Simulation summary

Crystal, System, Functional, Remark, Quadrupole coupling C_Q of ¹¹⁵In [MHz], Field-gradient asymmetry η
a-InZnO (In:Zn = 5:1), "In atom (bonded to 5 O; 3.98 Å from the defect) at an O vacancy holding one H (charge -1; as H on metal; the missing O was bonded to 3 In; nearest metals In at 1.7 Å, In at 2.0 Å, In at 2.3 Å, In at 2.9 Å and Zn at 3.4 Å)", DFT-r2SCAN, "such values missed their lab check, which had only other elements; a learned potential made the glass; the structure isn't a minimum in HSE06; it may ionize in a larger cell; metals trap two of the electrons, and in HSE06 such forms are almost never as stable as charge +1", -132, 0.72